Crystal  System  Functional  Remark  Result
the reaction Cu(acac)2* → Cu(acac)* + acac* on Cu(111)  acac: acetylacetonate  r2SCAN+rVV10//rev-vdW-DF2  this method puts whole depositions too far uphill  reaction energy (each species adsorbed separately) -0.05 eV
layered hexagonal (held flat) ZnO with uncompensated vacancies on 6.25% of the O sites  stress-free, Zn48O45 cell  HSE06 on r2SCAN+rVV10 geometries  not checked against measurements  energy relative to the wurtzite phase 137.5 meV per formula unit
copper interstitial in amorphous Ga$_{2}$O$_{3}$  +2 charge state, Fermi level at the middle of the gap, averaged over supercells using the most stable site in each  DD-PBE0 on r2SCAN geometries  not checked against measurements; a learned potential made the glass; the glass settled further in some cells  solution energy (against a free Cu atom) -4.75 eV
gaseous AsH2Ph  name: phenylarsine  ωB97M-V without VV10//ωB97X-D3(BJ)  not checked against measurements  mean static electronic polarizability 15.3 Å³
nitrogen incorporated in place of oxygen in an amorphous oxide of In, Ga and Zn in the atomic ratio 3:1:2  at an O site with original bond lengths of 1.93 and 1.94 Å (Zn–O) and 2.05 Å (In–O)  HSE06 (relaxed in HSE06)  a learned potential made the glass; not checked against measurements, and a related check on crystals missed; one site in one model  transition level below conduction band (+1/0) 0.86 eV; transition level below conduction band (0/-1) 0.35 eV; transition level above valence band (+1/-1) 1.65 eV; transition level above valence band (+1/0) 1.40 eV; transition level above valence band (0/-1) 1.90 eV
Y on Hf's site near the interface of monoclinic HfO2(001) on amorphous SiO2  site bonded to 7 O atoms, 0.9 Å on the monoclinic HfO$_{2}$ side of interface 2  DFT-HSE06  one site in one model; a metastable level; this method missed its lab check; includes rebonding  vertical level above valence band of monoclinic HfO2 (charge +1 to 0) 5.65 eV; relaxation energy after the vertical transition (charge +1 to 0) 4.11 eV; mass-weighted displacement ΔQ between the charge states (+1/0) 8.4 amu^½ Å
clean (100) surface of MgO following HCl adsorption to a coverage of 2.8 molecules/nm²  removal of one surface atom as H2O(g), 1.41 nm² supercell  rev-vdW-DF2//r2SCAN+rVV10  not checked against measurements; a rebuilt layer, which a real surface needn't reach; an upper bound  removal energy (at the easiest site found, with any ligands taken from the surface) 1.65 eV
bare TiN(100) surface  reaction Mo(NMe2)4 → C8H23MoN4* + H* (by C-H scission, on the surface's metal atoms; Mo(NMe2)4 = tetrakis(dimethylamido)molybdenum) at a full inhibitor layer of bis(dimethylamino)dimethylsilane (bound by SiMe2(NMe2)2 → SiC4H12N* + C2H6N*; 1.1 per nm²), less one molecule per cell,, in-plane cell area 1.78 nm², pressure of the gas 10 Pa  transition-state theory on optB88-vdW//r2SCAN+rVV10  not checked against measurements; with estimated vibrations  log10 of the net rate per site in s⁻¹, ignoring competing reactions (150 °C) -13.9; log10 of the net rate per site in s⁻¹, ignoring competing reactions (250 °C) -8.7; log10 of the net rate per site in s⁻¹, ignoring competing reactions (350 °C) -5.2
Mo(110) (clean surface)  reaction hexyne → C6H9* + H* (by C-H scission; hexyne = 3-hexyne), surface cell area 1.12 nm²  RPBE//r2SCAN+rVV10  r2SCAN+rVV10 missed its lab check on barriers  activation barrier (from the adsorbed state) 0.54 eV; transition-state energy (relative to the separated reactants) -2.06 eV
glassy InGaZnO$_{4}$  Zn atom (bonded to 4 O at 1.93 to 2.09 Å), no defects, quench #7  DFT-r2SCAN  such values missed their lab check; a learned potential made the glass  quadrupole coupling C_Q of ⁶⁷Zn 17.4 MHz; field-gradient asymmetry η 0.75
low-cristobalite SiO$_{2}$ (101) facet terminated by single silanols at 4.9/nm²  surface O atom (bonded to Si, and to Si of the adsorbate; 0.1 Å above the adsorbate-free surface's top heavy atom) beside the adsorbed product of the step O-H* + SiMe3(OEt) → O-SiMe2(OEt)* + CH4, surface coverage 0.61 nm⁻²  r2SCAN+rVV10  the product may have lower forms  bond length O-Si 1.60 Å; bond length O-Si (to the adsorbate) 1.62 Å
the gas-phase dissociative ionization e⁻ + GeClBr3 → GeClBr2 + Br⁺ + 2 e⁻  -  B2GP-PLYP-D3(BJ)//ωB97X-D3(BJ)  not checked against measurements  thermochemical threshold energy at 0 K 14.78 eV
bare Ru(0001)  bis(ethylcyclopentadienyl)ruthenium adsorbed on a full inhibitor layer of benzotriazole (bound by benzotriazole → C6H5N3*; 1.9 per nm²), 1.57 nm² cell, gas at 10 Pa  transition-state theory on optB88-vdW//r2SCAN+rVV10  not checked against measurements; with estimated vibrations  log10 of the equilibrium fractional coverage by the intact molecule, ignoring reactions (250 °C) -3.5
non-crystalline In–Ga–Zn oxide with [In]:[Ga]:[Zn] = 5:1:3  O atom (neighbours Ga at 1.93 Å (which has 5 O), Zn at 2.04 Å (4 O), Zn at 2.08 Å (5 O), In at 2.21 Å (6 O)), pristine, quenched model 3, 1 eV broadening, energies calibrated against the measured ZnO peak  r2SCAN with a full core hole  such values missed their lab check; a learned potential made the glass  onset of the O K-edge absorption (where the cross-section reaches 0.25 Mb) 531.73 eV; centroid of the O K-edge absorption (over 528 to 548 eV) 538.83 eV; peak energy of the O K-edge absorption (1st of 3 peaks) 533.8 eV; peak energy of the O K-edge absorption (2nd of 3 peaks) 537.2 eV; peak energy of the O K-edge absorption (3rd of 3 peaks) 541.2 eV
reaction 11/2 [Al(N(CH3)2)3]2(g) + RuF5(g) → RuAl6(s) + 5 Al(N(CH3)2)2F(g) + 23/2 HN(CH3)2(g) + 23/2 CH3NCH2(g)  -  optB88-vdW//rev-vdW-DF2  this method missed its lab check, putting depositions too far uphill  electronic reaction energy 18.75 eV; reaction free energy with each gas at 1 bar (200 °C) -0.75 eV; reaction free energy with each gas at 1 bar (300 °C) -4.51 eV; reaction free energy with each gas at 1 bar (400 °C) -8.23 eV
Cu solute atom in the Σ9 (221)/[1$\bar{1}$0] symmetric tilt GB of face-centred cubic Rh  X_Rh substitutional at the GB, distance to GB plane 3.6 Å, one X atom per 0.87 nm²  DFT-r2SCAN  this method missed its lab check  segregation energy from a substitutional site in bulk Rh (negative if bound) -0.07 eV